Cs3La2PuTe6 (space group C2/m) | r2SCAN+rVV10 | modulus of the Pu atomic spin moment with SO coupling: 4.80 μ_B | total m_s (with SOC): 4.87 μB per formula unit
Y2Fe3Ir2B4 (space group Fmmm) | DFT-r2SCAN | B 2p electron count per atom (filled states): 2.6 | occupied B 2p band center relative to the Fermi level: -3.74 eV
Ba5Zn4Al (space group P4/mmm) | DFT-r2SCAN | optical absorption per unit volume of a small spherical particle in water between 400 and 700 nm: 35 μm²/μm³ | optical absorption per unit volume of a small spherical particle in water between 700 and 1350 nm: 7.8 μm²/μm³
Cd2(SO4)(OH)2 (space group C2/c) | DFT-r2SCAN | electron effective mass along [010]: 0.40 mₑ | electron effective mass m_e* at 9° from c: 0.43 mₑ | electron eff. mass (9° off the (100) normal): 0.47 mₑ